compound  space group  case  functional  remark  result
Sc$_{3}$AgAs$_{2}$Se$_{2}$  No. 115  -  PBEsol  without LO-TO splitting  highest-frequency Γ mode without LO–TO splitting 280 1/cm
TlRb$_{4}$F$_{5}$  No. 79  -  LMBJ  doubtful  direction-averaged hole mass m$_{h}$ (harmonic mean) 2.215 m_e
NaAgCdSiO4  I-4  -  r2SCAN  -  lowest optical phonon frequency at Γ (imaginary shown as negative) 49.92 1/cm
Al$_{3}$Ni$_{4}$Pt$_{2}$Ge$_{3}$  No. 139  -  HSE06  -  theoretical bandgap 0.00 eV
ZnPdBaAs$_{2}$  No. 119  -  r2SCAN  -  DOS near E$_{F}$ (about ±0.2 eV) 0.502 states/eV per atom; intraband plasma frequency ω$_{p}$ (isotropic average) 4.027 eV; Drude plasma frequency for light polarized in the basal plane 4.441 eV; c-axis unscreened plasma energy 3.038 eV; mean ρ$_{0}$ × λ over crystal directions 16.28 10⁻¹⁶ Ω m²; resistivity–mean free path product in the basal plane 13.33 10⁻¹⁶ Ω m²
ordered MgSe$_{0.25}$Te$_{0.75}$  No. 121  +1.6% biaxial strain parallel to (001)  PBEsol  -  theoretical minimum direct band gap 2.084 eV
ordered Sn$_{0.5}$Si$_{0.5}$PbO$_{4}$  No. 10  -  r2SCAN  -  m$_{e}$* 0.16 m_e
Sc2SrSnO6  R3  -  DD-r2SCANH  -  theoretical minimum direct band gap 6.141 eV
ordered Cu$_{2}$ZnSnSe$_{3.5}$S$_{0.5}$  No. 1  at p = 4.5 GPa  PBEsol  -  lowest optical phonon frequency at Γ (imaginary shown as negative) 30.22 1/cm
ordered MgSe$_{0.8}$Te$_{0.2}$  No. 160  -  AM05  doubtful: it includes the strain energy of another functional's geometry  enthalpy of formation -1.10 eV atom⁻¹
Cu$_{4}$Pd  No. 87  +0.75% [001] uniaxial strain  OFR2  -  theoretical bandgap 0.00 eV
SrZrPb2O7  C2  -  r2SCAN  -  lowest optical phonon frequency at Γ (imaginary shown as negative) 57.81 1/cm
Pt$_{3}$FeB$_{2}$  No. 42  same cell size and shape as FeNi$_{3}$B$_{2}$  optB88-vdW  -  magnetic moment per atom 0.11 μ_B/atom
In2Ga2PAs3  P3m1  -  vdW-DF3-opt2  -  lowest optical phonon frequency at Γ (imaginary shown as negative) 36.42 1/cm
Ba3LaO4  C2/m  -  HISS  without LO-TO splitting  highest-frequency Γ mode without LO–TO splitting 376 1/cm
CsRbO2Cl  Cm  -  PBEsol  -  lowest optical phonon frequency at Γ (imaginary shown as negative) 38.26 1/cm
NbScCa$_{2}$O$_{6}$  No. 148  same cell size and shape as Sr$_{2}$ScNbO$_{6}$  TPSSh  -  theoretical bandgap 4.29 eV
ordered Sn$_{1.5}$Si$_{1.5}$Pb  No. 156  -  HSE06  -  single-crystal elastic constant C44 26.63 GPa; Poisson's ratio (Hill) 0.240; polycrystalline longitudinal elastic wave velocity v$_{l}$ 3.967 km/s; S-wave velocity of the polycrystalline material 2.321 km/s; Debye temperature from elastic constants 245.8 K
ditungsten nitride  No. 194  +1.5% biaxial strain parallel to (10$\bar{1}$0)  PBEsol  -  lowest optical phonon frequency at Γ (imaginary shown as negative) 54.74 1/cm
ordered In$_{0.2}$Ga$_{0.8}$P$_{0.6}$As$_{0.4}$  No. 119  -  GFN1-xTB (tight binding)  -  average volume per atom 23.5 A^3/atom
CrIrO$_{4}$  No. 65  -  LDA  -  DOS near E$_{F}$ (about ±0.4 eV) 0.366 states/eV per atom; spin polarization near the Fermi level 26.45 %; largest atomic spin magnetic moment 1.973 Bohr magnetons
YLa$_{2}$Mg  No. 99  -  PBEsol  -  lowest optical phonon frequency at Γ (imaginary shown as negative) 66.42 1/cm
GaCo$_{2}$LiSe$_{4}$  No. 121  -  WC  -  largest atomic spin magnetic moment 2.183 Bohr magnetons
PdPtZrY  No. 216  -  optB86b-vdW  -  DOS near E$_{F}$ (about ±0.2 eV) 0.810 states/eV per atom; mean Fermi velocity ⟨v$_{F}$⟩ 4.325 10⁵ m/s